* SrMnRuP2 [I-4m2, #119]: PBEsol (remark: not the ground state) formation enthalpy -0.9 eV/atom
* WRhCu2 [P4/mmm, #123]: WC formation enthalpy 0.3 eV/atom
* ordered GaP0.25As0.75 [Pmm2, #25]: r²SCAN formation enthalpy -0.5 eV/atom
* CsBaP [P4/nmm, #129]: PET-OMat-S+D3(BJ) (machine-learned potential) formation enthalpy -0.7 eV/atom
* ordered Zr2.5Ti0.5Sn [I4/mmm, #139]: r2SCAN+SOC formation enthalpy -0.4 eV/atom
* ordered RbCl0.25Br0.75 [Pm-3m, #221]: r2SCAN+SOC formation enthalpy -2.1 eV/atom
* Ti3MoRu2 [P4/mmm, #123]: HSE06 formation enthalpy -0.7 eV/atom
* CsRbK2CuAs2 [R3m, #160]: r²SCAN formation enthalpy -0.4 eV/atom
* Si3O4 [P21/c, #14]: rVV10 formation enthalpy -2.1 eV/atom
* ordered GaP0.4As0.4Sb0.2 [I-4m2, #119]: PBEsol formation enthalpy -0.3 eV/atom
* Sc2WC2 [C2/c, #15]: N12 formation enthalpy -0.5 eV/atom
* ordered Na0.5Rb0.5BiTe2 [C2, #5]: r²SCAN formation enthalpy -0.6 eV/atom
* ordered Mg0.5Cd0.5Se0.5S0.5 [I41md, #109]: vdW-DF2 formation enthalpy -1.0 eV/atom
* BaIrTe [P-6m2, #187]: optB86b-vdW formation enthalpy -0.7 eV/atom
* W6PtGa [Pm-3, #200]: HSE06 formation enthalpy 0.0 eV/atom
* Cu3SbTe3S [R3m]: HSE06 formation enthalpy -0.2 eV/atom